| crystal | space group | expt. | method | K$_{0}$ [GPa] |
|---|---|---|---|---|
| Li$_{2}$Fe$_{2}$CS | No. 99 | - | MACE-MPA-0 (machine-learned potential) | 60 |
| Ba$_{2}$CaMoO$_{6}$ | No. 87 | - | vdW-DF-C09 | 123 |
| ordered Sc$_{0.5}$Al$_{0.5}$N | No. 123 | - | AM05 | 223 |
| Ge$_{3}$Hf$_{3}$N$_{8}$ | No. 174 | - | PET-OMAD-S+D3(BJ) (machine-learned potential) | 130 |
| ordered W$_{0.5}$Mo$_{0.5}$SSe | No. 187 | - | r2SCAN+D3(BJ)-ATM | 52 |
| WAlN$_{2}$ | No. 194 | - | PET-MAD-S 1.6 (machine-learned potential) | 321 |
| magnesium oxide (MgO) | No. 216 | MgO (phase not stated): bulk modulus 164.6 GPa (single crystal, 73 K, from single-crystal elastic constants) | SevenNet-0 (machine-learned potential) | 111 |
| SnGe2Si3N8 | C2/m | - | DFT-PBEsol | 255 |